According to DFT-HSE06, Rh2NiZn3 (10-10) in P-3m1, trigonal (3.6 Å film) has a calculated band gap of 0.0 eV.
According to DFT-HSE06, K2TlBr3 (010) in Immm, orthorhombic (9.8 Å film) has a calculated band gap of 4.7 eV.
According to DFT-HSE06, the (100) surface of B11 TiAu in P4/nmm (5.0 Å film) has a calculated band gap of 0.0 eV.
At the DFT-HSE06 level, RhAu8 (110) in I4/mmm, tetragonal (12.1 Å film) shows a calculated band gap of 0.0 eV.
At the vdW-DF-cx level, La3IrNi2Zn3 (10-10) in P-62m, hexagonal (6.2 Å film) shows a calculated band gap of 0.0 eV.
At the DFT-HSE06 level, Sc2Co3RhSn2 in Fmmm shows a calculated band gap of 0.0 eV.
According to DFT-HSE06, the (110) surface of IrCoGa2 in P4/mmm (6.3 Å film) has a calculated band gap of 0.0 eV.
At the MS-B86bl level, Au4InSnSb2 in I4/mmm, tetragonal shows a calculated band gap of 0.0 eV.
According to SOGGA, ScPtNiGa (11-20) in P63mc, hexagonal (10.4 Å film) has a calculated band gap of 0.0 eV.
According to DFT-HSE06, the (10-10) surface of CaPtSn in P-62m (6.4 Å film) has a calculated band gap of 0.0 eV.
At the HISS level, CoNiPt2 in P-1, triclinic shows a calculated band gap of 0.0 eV.
According to HSE06+D3(BJ), Zr2Pt2S6TeSe in Cm, monoclinic has a calculated band gap of 0.7 eV.
At the HSEsol level, PtCuAl4 in C2/m, monoclinic shows a calculated band gap of 0.0 eV.
At the DFT-HSE06 level, Zn4Hg4TeSSe6 in Pm, monoclinic shows a calculated band gap of 0.4 eV.
At the DFT-HSE06 level, LaZrCu (001) in Cmcm, orthorhombic (12.3 Å film) shows a calculated band gap of 0.0 eV.
According to DFT-PBEsol, SrRh2O6 (11-20) in P-31m, trigonal (10.4 Å film) has a calculated band gap of 0.0 eV.
According to DFT (LDA), KCl2 (010) in C2/m, monoclinic (8.6 Å film) has a calculated band gap of 2.2 eV.
At the HISS level, the (100) surface of Nb8Ni in I4/mmm (9.6 Å film) shows a calculated band gap of 0.0 eV.
According to GW (G₀W₀@r²SCAN), Ga4TeSe2S in P2/m, monoclinic has a calculated band gap of 2.1 eV.
According to HSEsol, a (110) film of TiCo2Si (about 8 Å thick, with Fe for the outermost Co) has a calculated band gap of 0.0 eV.
According to DFT-HSE06, SrCaLa2Ag2Te6 in Pm, monoclinic has a calculated band gap of 1.4 eV.
At the DFT-HSE06 level, Ta3W3Mo in R3m, rhombohedral shows a calculated band gap of 0.0 eV.
At the PBEsol+DMFT level, V2Pt3Pd (010) in Cmmm, orthorhombic (11.4 Å film) shows a calculated band gap of 0.0 eV.
At the DFT-PBEsol level, SrPtGa3 in I4mm, tetragonal shows a calculated band gap of 0.0 eV.
At the DFT-PBEsol level, SrCaHfBiO6 in Cm, monoclinic shows a calculated band gap of 0.0 eV.
According to TASK, Cd2GeTe4 in I-42m, tetragonal has a calculated band gap of 1.9 eV.
According to HISS+SOC, ordered AgTe0.5S1.5 (010) in Cc, monoclinic (5.7 Å film) has a calculated band gap of 2.9 eV.
According to HSEsol, Ba3Mg2Zn in P4/mmm has a calculated band gap of 0.0 eV.
According to DFT-HSE06, B1 AlN has a calculated band gap of 6.1 eV. In experiments on AlN (2H, P63mc), the band gap is 6.2 eV (direct).
At the DFT-HSE06 level, NaCl-type CeO shows a calculated band gap of 0.0 eV.
At the r²SCAN+SOC level, Sc6Ir5Pt (010) in Cmmm, orthorhombic (6.6 Å film) shows a calculated band gap of 0.0 eV.
At the B1WC level, AgCuGa2Se4 in Amm2 shows a calculated band gap of 0.8 eV.